Simulation summary

Within r²SCAN+rVV10, CoSi(110) grown on Cu(110) is found to have an ideal work of separation of 3.26 J/m2, a closest atomic contact across the interface of 2.30 Å and a work function of CoSi minus that of Cu of 0.555 eV.

In(101) grown on body-centered cubic W(111) was studied in r²SCAN+rVV10, where its ideal work of separation equals 3.15 J/m2, its closest atomic contact across the interface equals 2.83 Å and its work function of In minus that of W equals -0.307 eV.

Within r²SCAN+rVV10, W$_{5}$Si$_{3}$(110) grown on Ca(110) is found to have an ideal work of separation of 2.25 J/m2, a closest atomic contact across the interface of 2.93 Å and a work function of W$_{5}$Si$_{3}$ minus that of Ca of 1.81 eV.

Co$_{2}$Si(101) grown on hexagonal Si$_{3}$N$_{4}$(10$\bar{1}$0) was studied in r²SCAN+rVV10 (remark: this method failed a lab check: work of separation), where its ideal work of separation equals 2.89 J/m2.

Pm-3m LaCd(100) on Fm-3m Cu(100), fit 4 was studied in r²SCAN+rVV10, where its ideal work of separation equals 2.54 J/m2, its closest atomic contact across the interface equals 2.69 Å and its work function of LaCd minus that of Cu equals -1.54 eV.

CuAu(101) on TaN-ended Ta2N(10−11) (ε-Fe2N structure) was studied in r²SCAN+rVV10, where its ideal work of separation equals 2.46 J/m2, its metal–substrate work of adhesion W$_{a}$ (not exceeding 2σ_metal) equals 2.46 J/m2, its equilibrium contact angle equals 41.7 degrees and its interface spacing equals 1.97 Å.

P(010) grown on CaTe(100) was studied in r²SCAN+rVV10, where its ideal work of separation equals 0.371 J/m2, its closest atomic contact across the interface equals 3.41 Å and its interface dipole equals 0.287 eV.

Im-3m Fe(110) on R-3c Al2O3(0001), fit 2 was studied in r²SCAN+rVV10 (remark: this method failed a lab check: work of separation), where its ideal work of separation equals 1.68 J/m2.

Within r²SCAN+rVV10, PtSi(100) grown on Te$_{2}$SO$_{7}$(110) (remark: this method failed a lab check: work of separation) is found to have an ideal work of separation of 1.49 J/m2.

LaScO$_{3}$(001) grown on KZnF$_{3}$(110), fit 2 was studied in r²SCAN+rVV10, where its ideal work of separation equals 2.12 J/m2, its closest atomic contact across the interface equals 1.94 Å and its interface dipole equals -0.587 eV.

MgCO$_{3}$(10$\bar{1}$4) grown on Cr$_{2}$O$_{3}$(10$\bar{1}$1) was studied in r²SCAN+rVV10, where its ideal work of separation equals 1.09 J/m2, its closest atomic contact across the interface equals 1.88 Å and its interface dipole equals -0.699 eV.

CuBSe$_{2}$(101) grown on AlP(110) was studied in r²SCAN+rVV10, where its ideal work of separation equals 1.26 J/m2, its closest atomic contact across the interface equals 2.16 Å and its interface dipole equals -0.147 eV.

Pm-3m BaZrO3(100) on Fm-3m GeTe(100) was studied in r²SCAN+rVV10, where its ideal work of separation equals 0.599 J/m2, its closest atomic contact across the interface equals 3.17 Å and its interface dipole equals 0.399 eV.

I-42d MgGeP2(001) on P63/mmc MoSe2(0001) was studied in r²SCAN+rVV10, where its ideal work of separation equals 0.327 J/m2, its closest atomic contact across the interface equals 2.97 Å and its interface dipole equals 0.0120 eV.

Within r²SCAN+rVV10, LiC(101) grown on Si(100), fit 3 is found to have an ideal work of separation of 1.00 J/m2, a closest atomic contact across the interface of 1.86 Å and an interface dipole of -2.74 eV.

InVO$_{4}$(001) grown on InP(110) was studied in r²SCAN+rVV10, where its ideal work of separation equals 1.30 J/m2, its closest atomic contact across the interface equals 1.60 Å and its interface dipole equals 0.0941 eV.